crystal; symmetry; method; result
Zn3Al5; P-1; r2SCAN; "Zn 3d projected DOS at the Fermi level (states/eV per Zn atom) 0.015; Al 3p projected DOS at the Fermi level (states/eV per Al atom) 0.28"
Rb3AgS2; Ibam; r2SCAN+rVV10 shifted to the HSE06 gap; "refractive index for 589 nm light polarised parallel to the a-axis 1.98; index of refraction along b at a wavelength of 589 nm 1.99; refractive index along the c axis at 589 nm 1.89"